Calculated properties

Formula  Case  Theory  Remark  Result
reaction Ru(dmpd)* → Ru(CH3C(CH)CHC(CH2)CH3)* + H* on Ru(0001)  dmpd: 2,4-dimethylpentadienyl  rev-vdW-DF2  this method puts whole depositions too far uphill  reaction energy with each species adsorbed separately -0.36 eV
the reaction CH3C* → CH3* + C* on Si-terminated HfSi(210) (axes b < c < a)  -  rev-vdW-DF2  not checked against measurements; the surface itself rearranges  reaction energy with each species adsorbed separately 1.14 eV
reaction Mo(acac)3* + O* → Mo(acac)2* + CH3C(O)2CHC(CH3)O* on Mo(110)  acac: acetylacetonate  rev-vdW-DF2  this method puts whole depositions too far uphill  reaction energy with each species adsorbed separately 0.22 eV
dissociation of adsorbed SiH3OH into adsorbed SiH2OH and H on W(110)  -  optB88-vdW//rev-vdW-DF2  not checked against measurements  reaction energy with each species adsorbed separately -0.34 eV
Si(100)-(2×1) passivated with one H per dimer atom (two per dimer)  etch step (*O)(*Si)(*SiH)SiH + H(g) → (*O)(*Si)SiH2 + *SiH• (H• breaking the Si-Si dimer bond; O inserted in one of its back bonds), 1.18 nm² supercell  r2SCAN+rVV10  not checked against measurements  reaction energy with the separated reactants as the zero of energy -1.43 eV
otherwise H-passivated Si(110) surface  reaction F* + H* → HF(g) (recombinative desorption) at two bonded surface atoms (Si-F and Ge-H), cell area 1.25 nm²  HSE06-D3(BJ)//r2SCAN+rVV10 with a ωB97M-V cluster correction  not checked against measurements  ΔE_rxn (to separated products) 2.90 eV; reaction energy (to the adsorbed products, before desorption) 2.63 eV; ΔE for desorption of the volatile product 0.27 eV
the reaction Mo(NH2)(CO)* → Mo(CO)* + NH2* on Mo/N-terminated β-Mo2N(001)  -  optB88-vdW//rev-vdW-DF2  this method puts whole depositions too far uphill  reaction energy with each species adsorbed separately 0.71 eV
formation of AlBr* and N(CH3)2* from Al(N(CH3)2)Br* on the Al-terminated (110) facet of γ-phase TiAl  -  optB88-vdW//rev-vdW-DF2  this method puts whole depositions too far uphill  reaction energy with each species adsorbed separately 0.44 eV
dissociation of SiCl2OC(CH3)(CHC(CH3)(O))* into SiClOC(CH3)(CHC(CH3)(O))* and Cl* on Si-terminated RhSi(011) (MnP structure, b < a < c setting)  -  RPBE//rev-vdW-DF2  not checked against measurements  reaction energy with each species adsorbed separately -0.88 eV
α-cristobalite SiO2(101) with 4.9 single silanols per nm²  reaction O-AlMe2* + OH → O-AlMe(OH)* + Me (ligand's substitution by a radical; following O-H* + AlMe3 → O-AlMe2* + CH4; the grafted Al is bonded to one O and one OH of the surface), 1.63 nm² cell  HSE06-D3(BJ)//r2SCAN+rVV10  not checked against measurements  net energy change from isolated reactants to isolated products -2.17 eV; overall reaction energy at the most favourable site found (isolated reactants → isolated products) -2.29 eV; energy change on going from infinitely separated reactants to surface-bound products, before any desorb -2.37 eV; ΔE for desorption of the volatile product 0.21 eV
a-HfO2 slab with 6.7 surface OH per nm²  reaction [C2H3O2]* + Hf(MeCp)2Me2 → Me* + [C2H3O2]Hf(MeCp)2Me* (Hf(MeCp)2Me2 = dimethylbis(methylcyclopentadienyl)hafnium) at a full inhibitor layer of acetic acid (bound by AcOH + OH* → C2H3O2* + H2O; 6.7 per nm²), surface cell area 1.19 nm²  optB88-vdW//r2SCAN+rVV10  not checked against measurements; one patch of a glass that a learned potential made; other bonds change too  reaction energy from the separated reactants to the adsorbed products 0.64 eV
scission of surface-bound CHCHCO into surface-bound C2H2 and CO on Rh(211)  -  RPBE//rev-vdW-DF2  not checked against measurements  reaction energy with each species adsorbed separately -1.09 eV
CH3CCH_ads → CH3CC_ads + H_ads on silicon-terminated NiSi2(111)  -  r2SCAN+rVV10//rev-vdW-DF2  not checked against measurements  reaction energy with each species adsorbed separately 0.77 eV
Mo(C6H6)(a) → Mo(a) + C6H6(a) on the Mo3Si(110) surface terminated by Si  -  RPBE//rev-vdW-DF2  this method puts whole depositions too far uphill  reaction energy with each species adsorbed separately 1.53 eV
a-TiO2 slab with 4.1 surface OH per nm²  reaction O-H* + HfCp2Me2 → O-Hf(C5H5)2Me* + CH4 (HfCp2Me2 = bis(cyclopentadienyl)dimethylhafnium), surface cell area 1.46 nm²  r2SCAN+rVV10  not checked against measurements; one patch of a glass that a learned potential made  reaction energy from the separated reactants to the adsorbed products -3.10 eV; E(separated products) − E(separated reactants) -2.82 eV; reaction energy for desorption of the gaseous product 0.27 eV
step in which adsorbed Al(CH3)2Cl2 and adsorbed RuCl3 react to give adsorbed Ru(CH3)Cl3 and adsorbed Al(CH3)Cl2 on Al-terminated RuAl(100)  -  RPBE//rev-vdW-DF2  this method puts whole depositions too far uphill; a bond is so stretched that an adsorbate may be little more than its pieces  reaction energy with each species adsorbed separately -0.45 eV
organosilicate glass (SiCOH) with two methyl groups to three Si (modelled as Si27C18O45H54)  reaction Si-O + HBr → Si-Br + H-O of one molecule with one Si-O bond, at one 1.61 Å bond picked as typical, with the attacked Si bonded to 4 O, and the leaving O to 2 Si at an angle of 145° to the bond  rev-vdW-DF2 on r2SCAN+rVV10 geometries  the same calculation in r2SCAN+rVV10 missed its lab check on reaction energies; the glass is a bond-switching model  ΔE_rxn (vs. free molecule + empty glass, negative = favourable) 0.60 eV
hydroxylated (0001) surface of hexagonal La2O3 with 10.0 OH groups per nm²  reaction SiMe3(NMe2) → SiMe3* + NMe2* (with further changes of bonds; SiMe3(NMe2) = (dimethylamino)trimethylsilane), surface cell area 1.20 nm²  ωB97M-V//r2SCAN+rVV10  not checked against measurements; other bonds change too; the slab has a lower form; the surface has many forms, and lower ones may exist  reaction energy from the separated reactants to the adsorbed products -1.72 eV
the reaction AlH3F* + TaF4* → TaHF4* + AlH2F* on Al-terminated Al3Ta(110)  -  r2SCAN+rVV10//rev-vdW-DF2  this method puts whole depositions too far uphill  reaction energy with each species adsorbed separately -0.28 eV
a-Si3N4 slab terminated by NH2 (4.3 nm⁻²) and NH (4.3 nm⁻²)  reaction N-H* + MoO2Cl2 → N-MoO2Cl* + HCl at a full inhibitor layer of trichloro(propyl)silane (bound by Si(nPr)Cl3 + H* → SiC3H7Cl2* + HCl; 2.6 per nm²), less one molecule per cell,, surface cell area 1.16 nm²  optB88-vdW//r2SCAN+rVV10  not checked against measurements; its edge-sharing tetrahedra may be unusually reactive; one patch of a glass that a learned potential made; the slab has a lower form  E(separated products) − E(separated reactants) 0.20 eV
elementary step SiH2Br2* → SiHBr2* + H* on Si-terminated MoSi2(10-11) (hexagonal phase)  -  rev-vdW-DF2  not checked against measurements; the surface itself rearranges  reaction energy with each species adsorbed separately -0.95 eV
reaction Co(cyclo[CCHCHCHCH])* → Co* + cyclo[CCHCHCHCH]* on Co/Si-terminated CoSi(100) precovered with 15.4 Si per nm²  supercell area of 1.17 nm²  RPBE//rev-vdW-DF2  this method puts whole depositions too far uphill; the surface itself rearranges; the layer rearranges into a higher form than its reference, and a lower one may exist  reaction energy with each species adsorbed separately -0.09 eV
hydroxylated m-ZrO2(-111) surface (4.5 bridging OH/nm²)  reaction O-H* + HfCp(OMe)3 → O-Hf(OMe)3* + CpH (HfCp(OMe)3 = (cyclopentadienyl)trimethoxohafnium), surface cell area 1.33 nm²  r2SCAN+rVV10  not checked against measurements  reaction energy from the separated reactants to the adsorbed products -3.23 eV; E(separated products) − E(separated reactants) -2.55 eV; reaction energy for desorption of the gaseous product 0.69 eV
SiHI2_ads → SiHI_ads + I_ads on silicon-terminated CoSi2(111)  -  RPBE//rev-vdW-DF2  not checked against measurements  reaction energy with each species adsorbed separately -0.44 eV
SiHCl3_ads → SiCl3_ads + H_ads on silicon-terminated Mo5Si3(110)  -  r2SCAN+rVV10//rev-vdW-DF2  not checked against measurements  reaction energy with each species adsorbed separately -1.29 eV
clean Cu(111) surface  reaction HfCpCl3 → HfCl3* + C5H5* (HfCpCl3 = trichloro(cyclopentadienyl)hafnium), surface cell area 0.88 nm²  r2SCAN+rVV10  not checked against measurements  reaction energy from the separated reactants to the adsorbed products -1.06 eV
hydrogenated amorphous SiC with 42 atomic percent hydrogen (simulated as Si40C44H60)  reaction Si-C + H2O → Si-OH + H-C of one molecule with one Si-C bond, 3 typical bonds, averaged  r2SCAN on r2SCAN+rVV10 geometries  the same calculation in r2SCAN+rVV10 missed its lab check on reaction energies; the glass is a bond-switching model  ΔE_rxn (vs. free molecule + empty glass, negative = favourable) 0.81 eV
reaction Cu(dmap)* → Cu(CH3N(CH3)CH2CH(CH2)O)* + H* on Al-terminated θ-CuAl2(001)  dmap: 1-dimethylamino-2-propoxide  RPBE//rev-vdW-DF2  this method puts whole depositions too far uphill  reaction energy with each species adsorbed separately 0.28 eV
the reaction CH3Cl* → CH3* + Cl* on Si-terminated NbSi2(10-12)  -  rev-vdW-DF2  not checked against measurements  reaction energy with each species adsorbed separately -1.97 eV
step in which adsorbed CoCl2 and adsorbed B react to give adsorbed CoCl and adsorbed BCl on Co(0001)  -  optB88-vdW//rev-vdW-DF2  this method puts whole depositions too far uphill  reaction energy with each species adsorbed separately -0.21 eV
scission of surface-bound CCCCC into surface-bound CCC and C2 on Ir(211)  -  optB88-vdW//rev-vdW-DF2  not checked against measurements  reaction energy with each species adsorbed separately -0.35 eV
the reaction CNH2* → NH2* + C* on Si-terminated C49-TiSi2(021) (axes a < c < b)  -  r2SCAN+rVV10//rev-vdW-DF2  not checked against measurements  reaction energy with each species adsorbed separately -1.73 eV